[r²SCAN] cubic SiC (F-43m, No. 216), isotropic in-plane tensile strain, (111) orientation, out-of-plane lattice spacing optimized: biaxial modulus (at small strain) = 621 GPa
[HISS] Si vacancy near the interface of nitrided SiO2 on Si(110), site with 4 bonded Si neighbours, 8.4 Å into Si from interface 1 (remark: one site in one model; the same calculation in HSE06 missed its lab check): effective correlation energy U (charge +1) = 0.33 eV, effective correlation energy U (charge 0) = 0.56 eV, effective correlation energy U (charge -1) = 0.22 eV